Calculated properties

| Crystal | System | Functional | Remark | min. O-Ti bond distance [Å] | Longest O–Ti bond [Å] | Bond length between surface O and adsorbate C [Å] |
|---|---|---|---|---|---|---|
| TiN(111), with a full layer of O in the places of the next N, and H on one O in three | surface O atom (bonded to 3 Ti, and to C of the adsorbate; 0.1 Å above the adsorbate-free surface's top heavy atom) beside reacted CF2 (turned into CHF2 (with H from the slab, on O)), coverage 1.08 per nm² | r2SCAN+rVV10 | an idealized termination; other products may be lower | 2.18 | 2.19 | 1.36 |